Calculated properties

compound  space group  theory  remark  formation enthalpy [eV atom⁻¹]
Ag3 Li1 O2  Ibam, no. 72  MACE-MPA-0 (machine-learned potential)  -  -0.66
ordered Ga₀.₄Al₀.₆P₀.₂Sb₀.₈  R3m, no. 160  PBEsol  -  -0.16
GeBiSbTe4  R3m  TPSS  doubtful: it includes the strain energy of another functional's geometry  -0.16
K2TeO3  P-3  LDA  doubtful: it includes the strain energy of another functional's geometry  -1.76
O4 Ti1 V1  P-42₁m, no. 113  PW91  doubtful: it includes the strain energy of another functional's geometry  -2.81
Pb1 S1 Se3 Sn3  P4/mmm, no. 123  PET-OMat-S (machine-learned potential)  -  -0.45
Al4In2PAs5  Pm  r2SCAN  -  -0.55
Au1 Cu1 Sn2  P312, no. 149  r2SCAN+D3(BJ)-ATM+SOC  doubtful: it includes the strain energy of another functional's geometry  -0.07